Calculations on Sn<sub>8</sub>CaBa<sub>7</sub>O<sub>24</sub> [Pm-3m, no. 221] with rigid-ion Morse (force field) (remark: without LO-TO splitting) yield a highest Γ-point phonon frequency of 835 cm-1.